Simulation summary

According to r2SCAN+U, triclinic SrFeSbO5 in P-1, #2 has a calculated direct band gap of 2.93 eV.
According to r2SCANh, ilmenite-type CaSnO3 has a calculated direct band gap of 5.02 eV, a ρ_calc of 5.18 g cm⁻³ and a formation energy with respect to competing phases of 16 meV atom⁻¹. Measurements on CaSnO3 (perovskite type, Pnma) find a density of 5.572 g/cm³ (X-ray cell volume).
At the Boltzmann equation in PET-MAD, on a structure that the potential relaxed and DFT didn't level, forsterite (Mg2SiO4) in Pnma, #62 (temperature: 300, grain: 20) shows a relative weight of the Wigner coherence term in κ_lat at 300 K (BTE with an ML interatomic potential) of 5.16 %, a Γ_4ph/Γ_total of heat-carrying modes (300 K, BTE, ML potential) of 4.9 %, a mean free path above which phonons carry half of the heat at 300 K (Boltzmann transport, machine-learned potential) of 26.1 nm, a 300 K lattice thermal conductivity (LTC) along a from the Peierls–Boltzmann equation using a machine-learned potential of 5.84 W/(m·K), a κ_ph,b (300 K, MLIP + BTE) of 11.07 W/(m·K) and a κ_L,c(300 K) from MLIP + phonon BTE of 12.79 W/(m·K). In experiments on it, the thermal conductivity is 3.3 W/(m K) (forsterite, ceramic) and the thermal conductivity is 5.15 W/(m K) (forsterite, 295 K).
At the r2SCAN level, orthorhombic copper indium selenide (CuIn3Se5) in C222_1, #20 (temperature: 300) shows a lattice thermal conductivity along the c axis at 300 K (BTE, r2SCAN) of 3.65 W/(m·K).
According to HSE06, monoclinic Mg2Si5N8 in Cc, #9 has a net magnetic moment μ of 0.00 μB/atom.
At the r2SCAN level, orthorhombic zirconium telluride (ZrTe5) in Cmcm, #63 (remark: only rough, in a semimetal) shows a second-largest principal plasma energy ħω_p as a fraction of the largest of 0.89.
At the r2SCANh level, Ba7W4O19 in C2/m shows a cell volume per atom of 14.8 Å3/atom.
At the r2SCAN+rVV10 level, hexagonal rhenium nitride (Re3N) in P-6m2, #187 shows a cell volume per atom of 12.1 Å3/atom.
At the the Boltzmann equation for a metal (r2SCAN, scaled by Ziman's formula, with PBEsol's spin-orbit correction) level, eta-Hf3N2 in R-3m, #166 shows a Ziman resistivity ρ_e-ph at T = 77 K of 3.88 μΩ cm.
At the r2SCAN level, orthorhombic ruthenium vanadium oxide (RuVO4) in Cmmm, #65 shows a shear modulus of elasticity of 110 GPa and a Young's modulus E of 289 GPa.
According to r2SCAN, ZrNb3C4 in R-3m has a r.m.s. velocity on the Fermi surface of 6.33 10⁵ m/s, a plasma frequency for light polarized along a of 5.60 eV, a plasma frequency ω_p along b of 5.60 eV and a plasma frequency for light polarized along c of 5.27 eV.
According to r2SCAN, tetragonal platinum aluminum oxide (PtAlO4) in I4_1md, #109 has a max. atomic moment of 0.28 Bohr magnetons, a μ_0M_s of 0.20 T and a FM stabilisation energy against the most favourable competing order of 19 meV per magnetic atom.
At the r2SCAN, with independent particles level, orthorhombic lanthanum gallium silicide (La4GaSi3) in Pmm2, #25 shows a k (film, λ = 365 nm) of 2.58 and a n (film, λ = 365 nm) of 2.62.
According to HSE06, orthorhombic CaTiO3 in Pnma, #62 has a calculated direct band gap of 3.92 eV. As measured, CaTiO3 (Pnma) has a smallest direct gap of 3.5 eV (orthorhombic perovskite, Gamma-Gamma, approximate).
According to HSE06, orthorhombic Cu2ZnGeTe4 in Pmn2_1, #31 has a calculated direct band gap of 0.64 eV.
At the the Bethe-Salpeter equation for an X-ray absorption spectrum (on r2SCAN's bands) level, (XeF2)(N2O4) in P-1 shows a BSE absorption cross-section at the first F K-edge peak of 2.68 Mb.